Simulation summary

1. Mn3Ag2 intermetallic (I4/mmm, #139): PET-OMat-S (machine-learned potential) Voigt–Reuss–Hill shear modulus 37.52 GPa, aggregate Young's modulus Y (VRH) 100.7 GPa, elastic modulus C11 187.8 GPa, elastic modulus C12 31.18 GPa, elastic modulus C13 95.29 GPa, elastic modulus C33 143.2 GPa
2. gallium dibromide (C2/m, #12), at p = 3 GPa: G0W0+BSE power reflection coefficient at 589 nm 14.17 %, refractive index at 589 nm 2.207